With r2SCAN meta-GGA, we obtain for Pr₁₂Ni₆Ge (Im3̄) a density of 6.90 g/cm³, an energy above competing phases of 28 meV/atom and a states at Fermi level of 1.00 per eV per atom. As measured, As2Te3 (C2/m) has a band gap of 1.0 eV (298 K). With rev-vdW-DF2, we obtain for rhombohedral arsenic telluride a calculated least direct gap of 0.10 eV. Calculations on Pb₈Zr₇MoO₂₄ (Pm3̄m) with r²SCANh yield a formation energy of -2.5 eV per atom. Calculations on Ba3Sb2O6 (P-1) with G0W0 with spin-orbit coupling yield a calculated band gap of 4.7 eV.